Calculated properties

* ThSb (space group Fm-3m): r²SCAN+rVV10 bare intraband plasma frequency ħω_p 4.90 eV, lowest plasmon energy 11.12 eV, solar-weighted absorptance of an optically thick sample 56 %, light transmittance τv of a 10 nm layer 51 %, average interband contribution to Im(ε) in the 800–2500 nm range 4.1